Calculated properties

According to LAK ΔSCF on r2SCAN geometries, an O atom (neighbours Zn at 1.96 Å (which has 4 O), Zn at 2.09 Å (4 O), In at 2.11 Å (5 O), In at 2.30 Å (5 O)) in reduced-density amorphous InGaZnO₄ (ρ = 5.53 g cm⁻³) (no defects, quench #7) (remark: not checked against measurements; a learned potential made the glass) has an oxygen 1s core-level binding energy minus its mean value in the film without defects of 0.31 eV.